formula; space group; method; remark; KRbLaYTe₄–KRbLaYS₄ mixing energy (P2/m endmembers as reference) [meV/atom]
KRbLaYTe2S2; P2/m; GGA-PBEsol; doubtful: the cell and its end members may not have kept one structure; 39.81